Calculated properties

bare α-quartz SiO2(0001), closed by siloxane bridges, band of the rock of CH3 bonded to Si (the highest in wavenumber of 3 such; 3 modes per cell) at the reacting site after the step SiMe3(NMe2) → SiMe3* + NMe2*, 1.4 nm² cell; DFT-PBEsol (remark: not checked against measurements; the product may have lower forms; rough, from few k-points); absolute IR intensity A per cell (E ∥ surface, both directions summed) 360 km/mol
OH-terminated amorphous InGaZnO4 (6.9 OH nm⁻²), band of the O-H stretch of OH bonded to Ga and In (one mode per cell) at the reacting site after the step O-H* + O-HfCl3* → (O)2HfCl2* + HCl (earlier: HfCl4 binds at O-H and loses Cl as HCl), 1.2 nm² cell; rev-vdW-DF2 (remark: not checked against measurements; one small patch, and a learned potential made the glass; the product may have lower forms); IR intensity per cell from the dynamic dipole normal to the surface 23 km/mol